Simulation summary

Task: estimate the r²SCAN+rVV10 result for an MFM capacitor at V = 0 (film: Pca21 HfO2 (001), both electrodes: HfN (111) with N termination) (thickness: 8 cation planes, electrodes: HfN (B1) strained to the film, model: abrupt single-domain, P reference: cubic fluorite) (remark: not checked against measurements; the electrode is strained by up to 5.8%; an electrode reconstructed).
Answer: E⊥ in the film (normal to the film plane, negative if opposing P) 1.6 MV/cm

Task: estimate the G0W0@ωB97X-D3(BJ)//ωB97X-D3(BJ) result for gaseous MoO2Cl2(NHMe2) (name: dichloro(dimethylamine)dioxomolybdenum) (remark: not checked against measurements).
Answer: EB of occupied level 7 (numbered from the HOMO, degenerate levels grouped) 13.2 eV, EB of occupied level 8 (numbered from the HOMO, degenerate levels grouped) 13.7 eV, EB of occupied level 9 (numbered from the HOMO, degenerate levels grouped) 14.0 eV, EB of occupied level 10 (numbered from the HOMO, degenerate levels grouped) 14.1 eV, EB of occupied level 11 (numbered from the HOMO, degenerate levels grouped) 14.4 eV and EB of occupied level 12 (numbered from the HOMO, degenerate levels grouped) 14.6 eV

Task: estimate the G0W0@ωB97X-D3(BJ)//ωB97X-D3(BJ) result for gaseous Si(NH2)3 (name: triamidosilicon) (remark: not checked against measurements).
Answer: EB of occupied level 1 (numbered from the HOMO, degenerate levels grouped) 7.0 eV, EB of occupied level 2 (numbered from the HOMO, degenerate levels grouped) 10.0 eV, EB of occupied level 3 (numbered from the HOMO, degenerate levels grouped) 10.3 eV, EB of occupied level 4 (numbered from the HOMO, degenerate levels grouped) 10.4 eV, EB of occupied level 5 (numbered from the HOMO, degenerate levels grouped) 11.1 eV and EB of occupied level 6 (numbered from the HOMO, degenerate levels grouped) 14.0 eV

Q: What does r²SCAN-D4/SMD//B3LYP-D4 with 12 explicit outer waters give for the equilibrium [Ru(C2H7NO)(H2O)4]²⁺ + H2O ⇌ [Ru(C2H7NO)(OH)(H2O)4]⁺ + H⁺ in aqueous solution (ligand, in any protonation state: ethanolamine) (remark: the same calculation in ωB97M-V/SMD missed its lab check; the method's mean absolute error on like measurements is 2.6 log units)?
A: The pKa (25 °C) is 7.7.